{"compound": "2H-AlN", "system": "Hf(Al)-Zn(Al), charge +1, spin 1/2, about Cs symmetry, nucleus: N with 3 Al at 1.90 Å and 1 Zn at 2.19 Å, with the most spin", "method": "r2SCAN on HSE06 geometries", "CQ(¹⁴N) [MHz]": 4.76, "spin density integrated over the atom's Voronoi cell [electrons]": 0.523}